Formula; Case; Method; Remark; Vacuum level on the side the polarization points toward minus that on the opposite side [eV]
substrate-free ZrO2 film with a thickness of 8 cation layers, cut parallel to the (101) plane of the polar Pca21 crystal; polarization along c, per 37 Å² cell: 4 H2O on each side, 1 H⁺ removed from the positive side and added to the negative side; LDA on r2SCAN+rVV10 geometries; "not checked against measurements; some molecules are loosely bound and turn easily; sensitive to the arrangement of H"; 1.09
substrate-free Hf0.5Zr0.5O2 film with a thickness of 7 cation layers, cut parallel to the (101) plane of the polar Pca21 crystal; polarization along the c axis, alternating Hf/Zr layers, bare surfaces; HSE06 on r2SCAN+rVV10 geometries; "not checked against measurements; it may have no barrier to the lower form; only metastable"; -2.03